| compound | symmetry | case | theory | result |
|---|---|---|---|---|
| InPd2Ga | Cmcm | - | LDA (VWN) | electronic DOS in a window of about ±0.2 eV centered on the Fermi energy 0.361 states/eV per atom |
| B3AlP2Sb2 | P3m1 | - | DFT (PBEsol) | electronic DOS in a window of about ±0.2 eV centered on the Fermi energy 0.198 states/eV per atom |
| WPtAg | P4/nmm | -1.2% biaxial strain in the (001) plane | r2SCAN+D3(BJ)-ATM+SOC | electronic DOS in a window of about ±0.2 eV centered on the Fermi energy 0.452 states/eV per atom; ΔE vs. the undeformed cell 5.898 meV per atom; average in-plane normal stress (+ tensile, − compressive) -4.761 GPa |
| Ni₅Al₃ | Cmmm | +1% biaxial strain in the (010) plane | r2SCAN+rVV10 | electronic DOS in a window of about ±0.2 eV centered on the Fermi energy 0.461 states/eV per atom; ΔE vs. the undeformed cell 1.804 meV per atom; average in-plane normal stress (+ tensile, − compressive) 2.557 GPa |
| Pd3Se2 | R32 | at 5 GPa | DFT (PBEsol) | electronic DOS in a window of about ±0.2 eV centered on the Fermi energy 0.335 states/eV per atom |
| AuSn₂Sb | R-3m | +3% biaxial strain in the (0001) plane | r2SCAN meta-GGA | electronic DOS in a window of about ±0.2 eV centered on the Fermi energy 0.425 states/eV per atom; average v_F 9.577 10⁵ m/s; ΔE vs. the undeformed cell 7.838 meV per atom; average in-plane normal stress (+ tensile, − compressive) 1.776 GPa |
| TaNi | P4/nmm | - | r2SCAN+rVV10 | electronic DOS in a window of about ±0.2 eV centered on the Fermi energy 0.499 states/eV per atom; average v_F 4.587 10⁵ m/s |
| Ta₅Pd₂ | I4/mmm | - | HISS | electronic DOS in a window of about ±0.2 eV centered on the Fermi energy 0.653 states/eV per atom |